Computed values

- gas-phase electron-impact dissociative ionization e + MoO₂I₂ → MoO₂I⁺ + I + 2e: r2SCAN-D4//ωB97X-D3(BJ) (remark: not checked against measurements) thermodynamic threshold (T = 0 K) 11.89 eV
- gaseous AlCl2(OEt), name: dichloro(ethoxo)aluminium: ωB97M-V//ωB97X-D3(BJ) Al 3s contribution to the orbital occupied by the extra electron at the optimized anion geometry 36 %, Al 3p contribution to the orbital occupied by the extra electron at the optimized anion geometry 35 %, Cl 3p contribution to the orbital occupied by the extra electron at the optimized anion geometry 16 %, proportion of the added electron's orbital lying outside the occupied shells of the free atoms at the optimized anion geometry 7 %, rms radius of the added electron's orbital at the anion equilibrium geometry 2.0 Å
- wurtzite AlN with Ca on 2.08% of the cation sites and O on 2.08% of the anion sites, stress-free, one quasi-random Al47CaN47O cell: PBEsol (remark: not checked against measurements) a-axis length 3.126 Å, cell parameter c 4.990 Å
- diamond cubic Si, Zn_{Si}-B_{Si}, in its lowest form at each charge: DD-r2SCAN (remark: the spin is unsure) P_min (q = 0), lowest principal value of the elastic dipole tensor Pij (P > 0 for expansion) -7.8 eV, intermediate eigenvalue of the elastic dipole tensor in charge state 0 (positive for lattice expansion) -6.3 eV, largest eigenvalue of the defect force-dipole tensor at charge 0 (positive when the defect expands the lattice) -0.8 eV